Calculated properties

At the DFT-LDA level, GaAu [P3m1] shows a density of states within about 0.4 eV of the Fermi level of 0.320 states/eV per atom.
According to LAK, AlIn3N4 [Pm] ((001) in-plane biaxial strain of -3%) has a hole mass (harmonic mean over directions) of 0.384 m_e.
According to r²SCAN, ZrS2 [I41/amd] has a density of 3.573 g/cm³, a mean distance to the nearest neighbour of 2.543 Å, a lattice constant a of 5.081 Å, a lattice constant c of 11.19 Å and a shortest distance from Zr to another atom of 2.543 Å. Experiment gives ZrS2 (hexagonal, P-3m1) a density of 3.87 g/cm³.
According to MACE-MPA-0 (machine-learned potential), MgZn2O3 [Cmc21] (Cmc21 order with 33% unlike pairs) has a formation energy of -1.97 eV per atom.
At the r²SCAN level, MoWTaN3 [R3] ((0001) in-plane biaxial strain of +4.5%) shows a lattice constant a of 5.242 Å, a lattice constant c of 8.371 Å, a density of 12.57 g/cm³, a mean distance to the nearest neighbour of 2.223 Å, a shortest distance from W to its first shell of neighbours of 2.217 Å and a longest distance from W to its first shell of neighbours of 2.250 Å.
At the HSE06@PBE level, Sn2CdMgO6 [R3] ((10-10) in-plane biaxial strain of +1.5%) shows a computed smallest direct gap of 3.306 eV.
According to rVV10, Ga2TeSe [P-6m2] (at 1 GPa) has a volume of 27.6 Å³ per atom.
According to DFT-LDA, Re2AuCuO8 [I-4] (remark: doubtful) has a hole mass (harmonic mean over directions) of 2.614 m_e.